Calculations on triclinic Cs2Hg3Pb2S8 (No. 2) with MACE-MPA-0 (machine-learned potential) yield a K0 of 14 GPa. With TM, we obtain for monoclinic Ca3TaO4 (No. 13) (remark: doubtful: it includes the strain energy of another functional's geometry) a ΔHf of -2.54 eV/atom. Calculations on monoclinic SrCaSn3O8 (No. 8) with r2SCAN meta-GGA yield a volume per atom of 14.4 Å3/atom. With GGA-PBEsol, we obtain for trigonal Sn2SiC (No. 156) (+1% uniaxial strain along [0001]) a DOS within ~0.2 eV of EF of 0.204 states/eV per atom, a Fermi-surface average of vF of 4.087 10⁵ m/s, an energy relative to the unstrained structure of 1.077 meV/atom and an applied uniaxial stress (σ > 0 for tension) of 1.538 GPa.